Crystal & Space group & System & Functional & Remark & Result \\
\hline
tetragonal RuNi & #123 & on the lattice of NiFe & PBE & - & ⟨d_NN⟩ 2.510 Å; average distance from the Ru site to its 12 nearest neighbors 2.518 Å \\
orthorhombic NiPdCoFe3 & #38 & +1.5% uniaxial strain along [001], other dimensions held & PBEsol & - & ⟨d_NN⟩ 2.497 Å; shortest bond length from Pd to its first coordination sphere 2.547 Å; maximum first-shell bond length around palladium 2.614 Å \\
trigonal GaB3N3P & #156 & on the lattice of AlB3N3P & PBE+D3(BJ) & - & ⟨d_NN⟩ 1.695 Å; average distance from the Ga site to its 3 nearest neighbors 1.777 Å \\
CuAl2-type Mo2B & - & +2% biaxial strain in the (001) plane, other dimensions held & r2SCAN & - & ⟨d_NN⟩ 2.401 Å; shortest bond length from Mo to its first coordination sphere 2.413 Å; maximum first-shell bond length around molybdenum 3.058 Å \\
monoclinic Cu3Mn2 & #12 & +3% biaxial strain in the (001) plane, other dimensions held & PBEsol & - & ⟨d_NN⟩ 2.549 Å; shortest bond length from Cu to its first coordination sphere 2.540 Å; maximum first-shell bond length around copper 2.707 Å \\
monoclinic NbTaO5 & #11 & +3.38% shear strain between [010] and [100] & PBE & - & ⟨d_NN⟩ 1.881 Å; shortest bond length from Ta to its first coordination sphere 1.843 Å; maximum first-shell bond length around tantalum 2.218 Å \\
PtZrSe3Te & - & free-standing 2D crystal, -1% biaxial strain in its plane & PBEsol & - & ⟨d_NN⟩ 2.565 Å; thickness excluding van der Waals radii 3.542 Å; shortest bond length from Pt to its first coordination sphere 2.514 Å; maximum first-shell bond length around platinum 2.672 Å \\
B-Nb2O5 & C2/c & +2% uniaxial strain along [010], other dimensions held & PBE & - & ⟨d_NN⟩ 1.866 Å; shortest bond length from Nb to its first coordination sphere 1.803 Å; maximum first-shell bond length around niobium 2.257 Å \\
tetragonal LaB2 & #139 & on the lattice of LaC2 & PBE & - & ⟨d_NN⟩ 1.860 Å; average first-shell bond length around the B site 1.529 Å \\
trigonal Hg2F & #164 & on the lattice of Ag2F & PBEsol & - & ⟨d_NN⟩ 2.419 Å; average distance from the Hg site to its 3 nearest neighbors 2.419 Å \\
trigonal W5TaCN5 & #156 & on the lattice of TaNb5CN5 & r2SCAN & - & ⟨d_NN⟩ 2.165 Å; average distance from the W site to its 6 nearest neighbors 2.225 Å \\
orthorhombic Pt2Si & #62 & on the lattice of Ni2Si & PBEsol & - & ⟨d_NN⟩ 2.270 Å; average distance from the Pt site to its 13 nearest neighbors 2.528 Å \\
BaFe2S4 & I4/m & -1.5% uniaxial strain along [001], other dimensions held & LDA & - & ⟨d_NN⟩ 2.242 Å; shortest bond length from Fe to its first coordination sphere 2.084 Å; maximum first-shell bond length around iron 2.084 Å \\
orthorhombic TiHfSr2O6 & #38 & +2.4% shear strain between [001] and [100] & PBE & - & ⟨d_NN⟩ 2.086 Å; shortest bond length from Sr to its first coordination sphere 2.658 Å; maximum first-shell bond length around strontium 3.162 Å \\
MgY2GeO6 & P4/mmm & on the lattice of MgLa2GeO6 & PBEsol & - & ⟨d_NN⟩ 2.027 Å; average distance from the Y site to its 12 nearest neighbors 2.734 Å \\
SiBr3 & C2/m & +1.12% shear strain between [100] and [010] & r2SCAN+D3(BJ) & - & ⟨d_NN⟩ 2.202 Å; shortest bond length from Si to its first coordination sphere 2.202 Å; maximum first-shell bond length around silicon 2.326 Å \\
trigonal SnInAg2 & #156 & +1.6% biaxial strain in the (0001) plane, other dimensions held & PBEsol & - & ⟨d_NN⟩ 2.957 Å; shortest bond length from Sn to its first coordination sphere 2.990 Å; maximum first-shell bond length around tin 3.529 Å \\
monoclinic Te2PbO6 & #14 & - & PBEsol & doubtful & ⟨d_NN⟩ 1.956 Å; cell length b 5.089 Å; unit-cell edge length c 11.17 Å \\
GaS & - & free-standing 2D crystal & PBEsol & doubtful & ⟨d_NN⟩ 2.346 Å; average distance from the S site to its 3 nearest neighbors 2.346 Å \\
GeSb2SeTe3 & - & free-standing 2D crystal, -1.5% biaxial strain in its plane & PBEsol & - & ⟨d_NN⟩ 2.905 Å; thickness excluding van der Waals radii 10.81 Å; shortest bond length from Te to its first coordination sphere 2.767 Å; maximum first-shell bond length around tellurium 3.177 Å \\
trigonal AlInPSb & #156 & on the lattice of InAlAsSb & PBEsol & - & ⟨d_NN⟩ 2.532 Å; average distance from the P site to its 4 nearest neighbors 2.576 Å \\
SnTiSe4 & - & sheet & PBEsol & - & ⟨d_NN⟩ 2.583 Å; thickness excluding van der Waals radii 3.150 Å; lattice constant a 3.582 Å; cell length b 6.531 Å; average distance from the Ti site to its 6 nearest neighbors 2.562 Å \\
monoclinic Ru2GeSi & #4 & +1.6% uniaxial strain along [010], other dimensions held & PBE & - & ⟨d_NN⟩ 2.436 Å; shortest bond length from Ru to its first coordination sphere 2.422 Å; maximum first-shell bond length around ruthenium 2.999 Å \\
NbRh & Pmma & +2% uniaxial strain along [010], other dimensions held & r2SCAN & - & ⟨d_NN⟩ 2.753 Å; shortest bond length from Nb to its first coordination sphere 2.753 Å; maximum first-shell bond length around niobium 3.018 Å \\